Calculated properties

[r2SCAN] ScMg₄Pd₅ (P4/mmm): bandwidth of hyperbolic dispersion = 0.00 eV, average interband ε₂ between 800 and 2500 nm = 22
[r2SCAN] Pt₂Al (Pmma): average Bader volume of Pt = 19.4 Å3, average Bader volume of Al = 5.0 Å3